Compound; System; Method; Result
gaseous NiI2; name: nickel diiodide; ωB97M-V//ωB97X-D3(BJ); "Ni 3d share of the orbital emptied by vertical ionization 66 %; I 5p share of the orbital emptied by vertical ionization 34 %; root-mean-square radius of the orbital emptied by vertical ionization 1.7 Å"
gaseous Ni(CO)2(py); name: dicarbonyl(pyridine)nickel; ωB97M-V//ωB97X-D3(BJ); "Ni 3d share of the orbital emptied by vertical ionization 78 %; C 2p share of the orbital emptied by vertical ionization 7 %; C 2s share of the orbital emptied by vertical ionization 6 %; O 2p share of the orbital emptied by vertical ionization 4 %; root-mean-square radius of the orbital emptied by vertical ionization 1.2 Å"